With MACE-MPA-0 (machine-learned potential), we obtain for MgNi2O3 (C2/m) a shear sound speed (polycrystalline) of 4.375 km/s and an elastic Debye temperature θD of 678.6 K.
Calculations on CrPd3Rh5 (Imm2) with PBEsol yield an E_f of 0.0 eV per atom.